Computed values

SiO2 film on the Si(111) substrate, O atom (bonded to 2 Si at 1.60 Å with an angle of 134°; 3.0 Å from the defect's centre; 5.2 Å into the amorphous SiO2 from the other interface) at interstitial H (charge -1; 6.0 Å into the amorphous SiO2 from the interface) in a stack
functional: HSE06 ΔSCF
remark: atoms' shifts narrowly missed their lab check; one small model of the interface
core-level O 1s binding-energy shift (relative to the same atom without the defect): -0.73 eV